Computed values

When Hf on Mg's site in MgO (space group Fm-3m) (in its lowest form at each charge) is calculated with DD-r2SCAN (remark: the supercell may bias an open shell's anisotropy; not checked against measurements), the lowest principal value of the elastic dipole (positive if it expands the crystal) (charge 0) is 8.4 eV, the middle principal value of the elastic dipole (positive if it expands the crystal) (charge 0) is 10.0 eV and the highest principal value of the elastic dipole (positive if it expands the crystal) (charge 0) is 14.4 eV.
When the N–vacancy complex (N_O–V_O) in wurtzite BeO (in the lowest form on its migration path) is calculated with PBEsol (remark: a rival form or path lies close; not checked against measurements), the lowest principal value of the elastic dipole (positive if it expands the crystal) (charge +1, Fermi level at the valence band top) is 7.4 eV, the middle principal value of the elastic dipole (positive if it expands the crystal) (charge +1, Fermi level at the valence band top) is 7.6 eV and the highest principal value of the elastic dipole (positive if it expands the crystal) (charge +1, Fermi level at the valence band top) is 12.3 eV.
We ran HSEsol on interstitial Hf in monoclinic HfO2 (space group P21/c) (in its lowest form at each charge) (remark: a doubtful state; not checked against measurements) and found that its lowest principal value of the elastic dipole (positive if it expands the crystal) (charge +4, Fermi level at the valence band top) is 12.8 eV, its middle principal value of the elastic dipole (positive if it expands the crystal) (charge +4, Fermi level at the valence band top) is 25.1 eV and its highest principal value of the elastic dipole (positive if it expands the crystal) (charge +4, Fermi level at the valence band top) is 34.3 eV.
We ran HSE06 on interstitial Mo (Mo_i) in hexagonal GaN (in its lowest form at each charge) (remark: not checked against measurements) and found that its lowest principal value of the elastic dipole (positive if it expands the crystal) (charge +1, Fermi level at the valence band top) is 14.8 eV, its middle principal value of the elastic dipole (positive if it expands the crystal) (charge +1, Fermi level at the valence band top) is 24.9 eV and its highest principal value of the elastic dipole (positive if it expands the crystal) (charge +1, Fermi level at the valence band top) is 24.9 eV.
When the vacancy–H complex (V_As–H_i) in CuAu-type InGaAs2 (an ordered alloy, in its lowest form at each charge) is calculated with DD-r2SCAN (remark: not checked against measurements), the lowest principal value of the elastic dipole (positive if it expands the crystal) (charge 0) is -13.6 eV, the middle principal value of the elastic dipole (positive if it expands the crystal) (charge 0) is -2.6 eV and the highest principal value of the elastic dipole (positive if it expands the crystal) (charge 0) is 4.2 eV.
We ran HSE06 on interstitial K (K_i) in bixbyite In2O3 (space group Ia-3) (in the lowest form on its migration path) (remark: a rival form or path lies close; not checked against measurements) and found that its lowest principal value of the elastic dipole (positive if it expands the crystal) (charge +1, Fermi level at the valence band top) is 11.6 eV, its middle principal value of the elastic dipole (positive if it expands the crystal) (charge +1, Fermi level at the valence band top) is 26.6 eV and its highest principal value of the elastic dipole (positive if it expands the crystal) (charge +1, Fermi level at the valence band top) is 26.6 eV.
We ran r2SCAN on the F–N complex (F_O–N_O) in HfZrO4 (space group Pc) (an ordered alloy, in its lowest form at each charge) (remark: not checked against measurements) and found that its lowest principal value of the elastic dipole (positive if it expands the crystal) (charge +2, Fermi level at the valence band top) is 4.3 eV, its middle principal value of the elastic dipole (positive if it expands the crystal) (charge +2, Fermi level at the valence band top) is 8.0 eV and its highest principal value of the elastic dipole (positive if it expands the crystal) (charge +2, Fermi level at the valence band top) is 11.0 eV.
We ran DD-r2SCAN on the F–H complex (F_O–H_i) in alpha-Al2O3 (in its lowest form at each charge) (remark: not checked against measurements) and found that its lowest principal value of the elastic dipole (positive if it expands the crystal) (charge -2, Fermi level at the valence band top) is 3.0 eV, its middle principal value of the elastic dipole (positive if it expands the crystal) (charge -2, Fermi level at the valence band top) is 25.2 eV and its highest principal value of the elastic dipole (positive if it expands the crystal) (charge -2, Fermi level at the valence band top) is 47.3 eV.